Simulation summary

amorphous SiO₂ surface with an OH density of 4.1 nm⁻², reaction O-[C4H12NSi]* + MoCp2H2 → O-MoH(C5H5)2* + [C4H12NSi]H (MoCp2H2 = bis(cyclopentadienyl)dihydridomolybdenum) at a full inhibitor layer of bis(dimethylamino)dimethylsilane (bound by SiMe2(NMe2)2 + H* → SiC4H12N* + C2H7N; 2.1 per nm²), less one molecule per cell,, 1.45 nm² cell / HSE06-D3(BJ)//r2SCAN+rVV10 (remark: not checked against measurements; an unconfirmed saddle; one patch of a glass that a learned potential made; the reference layer relaxed to a lower form; the slab has a lower form) / ΔE_TS (vs. separated reactants): 2.33 eV / activation barrier relative to the adsorbed state: 3.21 eV
electron-impact dissociative attachment of HNCO gas forming HNC and O⁻, parent molecule: isocyanic acid / r2SCAN-D4//ωB97X-D3(BJ) (remark: not checked against measurements) / thermochemical threshold at 0 K: 4.65 eV
bare Co(0001), surface Co atom (bonded to 9 Co, and to C of the adsorbate; 0.1 Å above the adsorbate-free surface's top heavy atom; one of 2 alike) beside reacted CoCp2 (split into C10H8Co (on Co) and 2 × H (on Co)), coverage 1.19 per nm² / RPBE ΔSCF on r2SCAN+rVV10 geometries (remark: its lab check passed, but had no case like this; its calibration, in a metal, may not carry over; other products may be lower; about the mean of a spin-split line) / Fermi-referenced Co 2p3/2 XPS binding energy calibrated to a single measured peak: 778.30 eV
the reaction MoO2I2* + B* → MoO2I* + BI* on Mo(321) / RPBE//rev-vdW-DF2 (remark: this method puts whole depositions too far uphill) / reaction energy with each species adsorbed separately: 1.19 eV
4H-SiC, Hᵢ-N_C, 4H polytype, charge +1, spin 1/2, on the quasi-cubic site of C, about Cs symmetry, nucleus: Si with 4 C at 1.88 to 1.91 Å and 1 H at 2.00 Å, 2.0 Å from the atom with the most spin / HSE06 (remark: this charge is never the stable one; the isotropic part lacks core polarization) / eigenvalue of A(²⁹Si) closest to zero: -42.7 MHz / intermediate-magnitude principal value of the ²⁹Si hyperfine tensor: -44.2 MHz / largest-magnitude principal value of the ²⁹Si hyperfine tensor: -44.5 MHz
amorphous In-Ga-Zn oxide (In:Ga:Zn = 1:4:1), O atom (bonded to 1 In, 1 Ga and 2 Zn; 3.66 Å from the defect) at interstitial H (charge -1; as H on metal; nearest metals Ga at 1.5 Å, Zn at 1.7 Å, Ga at 2.9 Å, Ga at 3.3 Å and Ga at 3.4 Å) / r2SCAN (remark: not checked against measurements; a learned potential made the glass; usually not the lowest form at this charge; without the cell's charged background, about 0.2 eV higher per unit of positive charge; with the core hole its sign may differ) / initial-state O 1s binding energy relative to the average for oxygen in the defect-free film: 0.64 eV / initial-state O 1s core-level shift (CLS) from the same atom's binding energy in the pristine structure: 0.02 eV
hydroxylated (0001) surface of wurtzite-type ZnO, bearing 5.6 bridging OH groups per square nanometre, reaction O-H* + SiMe3(NMe2) → O-SiMe3* + HNMe2 (first ligand exchange), 1.08 nm² cell / HSE06-D3(BJ)//r2SCAN+rVV10 (remark: r2SCAN+rVV10 missed its lab check on barriers; a higher saddle may lie on the way; a more strongly bound state lies off this path; the polar slab has an unscreened field) / E_a from the adsorbed state: 0.81 eV / overall activation energy, largest rise from any state to a later one, with desorption included: 0.81 eV
elementary step CH₃CH(ad) → CH₃(ad) + CH(ad) on ε-TaN(10-11) terminated by N atoms / harmonic transition-state theory on rev-vdW-DF2 (remark: this method missed its lab check on barriers) / 200 °C forward rate constant, log10(k/s⁻¹): 7.2 / 300 °C forward rate constant, log10(k/s⁻¹): 8.2 / 400 °C forward rate constant, log10(k/s⁻¹): 9.0 / log10 of the reverse rate constant in s⁻¹ at 300 °C, per site at unit coverages: 1.4
the gas-phase reaction [SrCl2]2 → 2 SrCl2 / a collision-limit estimate on CCSD(T)//PBE0-D3(BJ) (remark: not checked against measurements) / log10 of the upper-bound first-order rate constant (s⁻¹) in the high-pressure limit at 200 °C: -9.0 / log10 of the upper-bound first-order rate constant (s⁻¹) in the high-pressure limit at 300 °C: -4.2 / log10 of the upper-bound first-order rate constant (s⁻¹) in the high-pressure limit at 400 °C: -0.8
MoSi₂ (#139), free-standing (001) nanofilm (thickness 0.78 nm), 6 atomic layers, both faces Si-terminated and cut 1.29 Å above the next Mo layer, with 9.7 F atoms/nm² adsorbed in an ordered layer on the top face, 300 K, current along [110] / r2SCAN (remark: not checked against measurements; for the clean film: very sensitive to the Fermi level) / ballistic conductance relative to the clean film along the same crystal direction: 1.52
[PtCl₆]²⁻ dissolved in water, octahedral, singlet / ωB97M-V/SMD//B3LYP-D4 with no outer waters / E(HOMO): -9.540 eV / orbital energy of the possibly diffuse LUMO: -0.941 eV / continuum solvation energy: -676.6 kJ/mol / dipole moment about the center of mass: 0.00 D
copper interstitial in amorphous Ge₂As₃Se₅, charge +1, mean over cells / r2SCAN+rVV10 on r2SCAN geometries (remark: not checked against measurements; a learned potential made the glass; the guest binds to a flaw of the glass in some cells) / diffusion barrier for 10 Å of travel starting at the global-minimum site: 0.92 eV
amorphous indium zinc oxide with an atomic In:Zn ratio of 5:1, O atom (bonded to 2 In and 2 Zn; 3.37 Å from the defect) at an O vacancy holding one H (charge +1; as H on metal; the missing O was bonded to 4 In; nearest metals In at 2.0 Å, In at 2.2 Å, In at 2.8 Å, In at 3.0 Å and In at 3.6 Å) / HSE06 on r2SCAN geometries (remark: such values missed their lab check; a learned potential made the glass) / C_Q (e²qQ/h) of ¹⁷O: -3.20 MHz
ZrO₂:Ca (3.12 cat%) in the monoclinic P21/c phase with compensating V_O on 1.56% of sites, clamped to the polar phase's (001) plane at +1% biaxial strain, in its own lowest orientation, one quasi-random Zr31CaO63 cell / r2SCAN (remark: not checked against measurements) / calculated energy gap (counting any defect levels): 4.16 eV
amorphous Al₂O₃ surface with an OH density of 7.2 nm⁻², reaction O-H* + Mo(PhEt)2 → O-Mo(PhEt)(PhEt·H)* (Mo(PhEt)2 = bis(ethylbenzene)molybdenum) at a full inhibitor layer of aniline (bound by aniline + OH* → C6H6N* + H2O; 4.5 per nm²), less one molecule per cell,, 1.11 nm² cell / optB88-vdW//r2SCAN+rVV10 (remark: not checked against measurements; from a constrained structure, not a true saddle; one patch of a glass that a learned potential made; the slab has a lower form) / ΔE_TS (vs. separated reactants): 5.86 eV / activation barrier relative to the adsorbed state: 7.03 eV / ΔE‡ shift of the TS level by the inhibitor (inhibited − uninhibited, best site on each): 5.83 eV
sphalerite (ZnS), interstitial P diffusion, path: the lowest for long-range travel, charge -1 / PBEsol (remark: a rival form or path lies close; not checked against measurements) / migration volume (positive if pressure raises the barrier): -0.4 Å³ / minimum ∂E_m/∂ε_biax over orientations, (001) plane, tensile strain positive: -55 meV/% / rate of change of the diffusion barrier with equibiaxial tensile strain in the (001) plane, highest value over orientations: 74 meV/% / lowest (signed) strain coefficient of the migration energy among orientations, under uniaxial tension along [110]: -32 meV/% / (∂E_m/∂ε)_max over orientations, uniaxial stress along [110], tension positive: 76 meV/%
Cu (#225), free-standing (111) nanofilm (thickness 3.1 nm), 15 atomic layers, with 9 H atoms/nm² adsorbed in an ordered layer on the top face, 300 K, current along [10-1], by projection on atomic spheres / r2SCAN / percentage of ballistic conductance due to states more than 75% localized within 5 Å of the surface: 0.0 %
F on O's site in amorphous In-Ga oxide (In:Ga = 2:1), at an O site originally bonded to Ga at 1.92 Å, Ga at 1.94 Å, In at 2.06 Å / DD-PBE0 (remark: a learned potential made the glass; not checked against measurements; one site in one model; includes a lasting rearrangement of the glass) / ΔE for filling V_O with ½F₂ (q = 0 → +1, E_F = E_CBM, negative if favorable): -4.15 eV / ΔE for filling V_O with ½F₂ (q = +2 → +1, E_F = E_CBM, negative if favorable): -3.85 eV
As_2O≡Ga• centre near the interface of Al₂O₃ on cation-terminated In₀.₅Ga₀.₅As(001), 0.5 Å into the In0.5Ga0.5As from interface 1, the upper cation-terminated (001) face of In0.5Ga0.5As against Al2O3, total charge +1, reaction: Ga-H → bare Ga + H in a nearby bond / r2SCAN (remark: one path at one site in one model; the bonds that change differ from those named; not checked against measurements) / energy of the final state relative to the neutral passivated site alone and a hole at the valence edge of In0.5Ga0.5As: 0.73 eV
corundum-type Ga₂O₃, Fe_Ga, neutral, 5 unpaired electrons, 1e20 defects/cm³ / r2SCAN + T-matrix and Boltzmann transport (remark: this method missed its lab check; leaves out scattering by the defect's spin or reorientation) / average phonon-defect scattering rate at 1.5 THz due to force-constant changes only: 0.028 ns⁻¹ / average phonon-defect scattering rate at 2 THz due to force-constant changes only: 0.10 ns⁻¹ / average phonon-defect scattering rate at 3 THz due to force-constant changes only: 0.72 ns⁻¹ / average phonon-defect scattering rate at 4 THz due to force-constant changes only: 4.0 ns⁻¹ / average phonon-defect scattering rate at 6 THz due to force-constant changes only: 3.8 ns⁻¹ / average phonon-defect scattering rate at 8 THz due to force-constant changes only: 4.7 ns⁻¹
isolated neutral He–Pt atom pair, lowest electronic state found / scalar-relativistic r2SCAN / ε_HOMO(R = 0.1 Å): -6.73 eV / ε_HOMO(R = 0.125 Å): -6.73 eV / ε_HOMO(R = 0.15 Å): -6.73 eV / ε_HOMO(R = 0.2 Å): -6.76 eV / ε_HOMO(R = 0.25 Å): -6.82 eV / ε_HOMO(R = 0.3 Å): -6.90 eV
2H-AlN, H_N, charge +2, no free-carrier scattering, 1e20 defects/cm³, averaged over directions / r2SCAN + T-matrix and Boltzmann transport (remark: this method missed its lab check on dopants that give free carriers; the defect's scattering is probably a little low) / phonon thermal conductivity at 300 K with defect-induced force-constant changes but no mass difference: 167 W/m·K
Ru(0001), with a full layer of H in fcc hollows, surface Ru atom (bonded to 4 H and 9 Ru; 0.1 Å above the adsorbate-free surface's top heavy atom) beside adsorbed atomic N, coverage 0.99 per nm² / PBEsol ΔSCF on r2SCAN+rVV10 geometries (remark: at best metastable, as a reacted form is lower; a bond of the surface opens) / Fermi-referenced Ru 3d5/2 XPS binding energy calibrated to a single measured peak: 279.87 eV / Ru 3d5/2 chemical shift referenced to the substrate's own Ru 3d5/2 line: -0.12 eV
a-InGaZnO₄ obtained at a quenching rate of 270 K ps⁻¹, O atom (bonded to 1 In and 3 Zn; 3.90 Å from the defect) at an O vacancy holding one H (charge -1; as H on metal; the missing O was bonded to 2 In and 2 Zn; nearest metals Zn at 1.8 Å, In at 2.1 Å, Zn at 2.1 Å, In at 2.4 Å and Ga at 3.3 Å) / r2SCAN (remark: such values missed their lab check; a learned potential made the glass; it may ionize in a larger cell; metals trap two of the electrons, and in HSE06 such forms are almost never as stable as charge +1) / C_Q (e²qQ/h) of ¹⁷O: 1.26 MHz / asymmetry parameter η of the electric field gradient tensor: 0.13